Computed values

Task: estimate the GGA-PBE result for monoclinic Bi3Sb [Cm].
Answer: average volume per atom 36 Å³/atom

Q: What does HSE06@PBE give for aluminum arsenide?
A: The calculated largest E_g near the Fermi energy is 2.130 eV and the calculated HOMO-LUMO energy gap ΔE_HL is 2.130 eV.
In experiments on it, the band gap is 2.16 eV (cubic, indirect).